DFT results

Formula  Symmetry  Theory  Inverse range of the screening [Å⁻¹]
Rb2GeF6  P4/mmm  a fit to the RPA's screening (on r2SCAN's bands)  1.40
chalcopyrite ZnSiN2  -  a fit to the RPA's screening (on r2SCAN's bands)  1.47
spinel Y2MgS4  Fd-3m  a fit to the RPA's screening (on r2SCAN's bands)  1.24
InVO4  C2/m  a fit to the RPA's screening (on r2SCAN's bands)  1.37
RbYO2  R-3m  a fit to the RPA's screening (on r2SCAN's bands)  1.39
KSbS2  No. 15  a fit to the RPA's screening (on r2SCAN's bands)  1.17
AlPO4  No. 4  a fit to the RPA's screening (on r2SCAN's bands)  1.32
lithium titanium phosphide (Li11TiP5)  No. 8  a fit to the RPA's screening (on r2SCAN's bands)  1.15
perovskite NaSbO3  No. 62  a fit to the RPA's screening (on r2SCAN's bands)  1.39
LiLuO2  I41/amd  a fit to the RPA's screening (on r2SCAN's bands)  1.42
MgGeO3  No. 20  a fit to the RPA's screening (on r2SCAN's bands)  1.33
ilmenite MgSnO3  -  a fit to the RPA's screening (on r2SCAN's bands)  1.44